Simulation summary

Q: What does r2SCAN give for Y₈C₃OS₄ (space group No. 166)?
A: The volume is 18.5 Å³/atom.

Q: What does r2SCAN+rVV10 give for ZnSn₂F₆ (space group No. 12)?
A: The electrons per atom (filled shells, Zn 3d) is 10, the band centre from the valence band top (filled shells, Zn 3d) is -4.17 eV, the electrons per atom (filled shells, Sn 5s) is 1.8, the band centre from the valence band top (filled shells, Sn 5s) is -3.10 eV, the electrons per atom (filled shells, Sn 5p) is 0.9 and the band centre from the valence band top (filled shells, Sn 5p) is -3.70 eV.

Q: What does r2SCAN+U give for MnNpTiO₆ (space group No. 163)?
A: The mean electron mass is 5.00 m_e.

Q: What does r2SCAN+rVV10 give for C₁₄H₁₂Cl₂Te₂ (space group No. 15)?
A: The electron density of states mass is 3.1 m_e, the effective density of conduction states at 300 K is 1.3e+20 per cm³, the distance to the next conduction band is 0.21 eV, the hole mass is 8.9 m_e, the hole density of states mass is 7.2 m_e and the effective density of valence states at 300 K is 4.9e+20 per cm³.

Task: estimate the r2SCAN+rVV10 result for AuC₃NH₅Cl (space group No. 11).
Answer: mean Bader charge (N) -1.50 e, mean Bader charge (H) 0.06 e, mean Bader charge (Au) 0.36 e, mean Bader charge (C) 0.46 e and mean Bader charge (Cl) -0.55 e

Q: What does r2SCAN give for Sr2MgPd3As4 (space group P-4m2)?
A: The field gradient Vzz (Sr) is 1.76 ×10²¹ V/m², the field gradient's asymmetry (Sr) is 0.42, the quadrupole coupling size (Sr) is 13.0 MHz, the highest NQR line (Sr) is 2.13 MHz, the field gradient Vzz (Mg) is 0.05 ×10²¹ V/m² and the field gradient's asymmetry (Mg) is 0.00.

Q: What does r2SCAN+rVV10 give for Cd(NH₃)₂I₂ (space group No. 12)?
A: The electron mass (at 2° from the normal to the ab plane) is 0.28 m_e, the electron mass (along b) is 0.29 m_e and the electron mass (at 2° from a) is 0.41 m_e.

Task: estimate the r2SCAN+rVV10 result for Ga₄GeSb₂Te (space group No. 121).
Answer: electron density of states mass 0.21 m_e, effective density of conduction states at 300 K 2.3e+18 per cm³, distance to the next conduction band 0.45 eV, hole mass 0.29 m_e, hole density of states mass 0.76 m_e and effective density of valence states at 300 K 1.7e+19 per cm³

Q: What does r2SCAN give for CdZn₂O₃ (space group No. 9)?
A: The r2SCAN gap without the coupling is 0.57 eV.

Q: What does r2SCAN give for Dy₂MgGe₂ (space group No. 127)?
A: The elastic constant (C11) is 137 GPa, the elastic constant (C12) is 44.6 GPa, the elastic constant (C13) is 52.5 GPa, the elastic constant (C33) is 146 GPa, the elastic constant (C44) is 81.3 GPa and the elastic constant (C66) is 71.5 GPa.

Task: estimate the r2SCAN result for RuAs₃ (space group No. 2).
Answer: gap slope with pressure 18.1 meV/GPa, theoretical gap slope with log volume -2.32 eV, theoretical least direct gap slope with log volume -2.85 eV and hydrostatic bulk modulus 128 GPa

Q: What does r2SCAN give for Ba₂Au₃Bi (space group No. 69)?
A: The field gradient Vzz (Bi) is -51.7 ×10²¹ V/m², the field gradient's asymmetry (Bi) is 0.03, the quadrupole coupling size (Bi) is 528 MHz and the highest NQR line (Bi) is 88.0 MHz.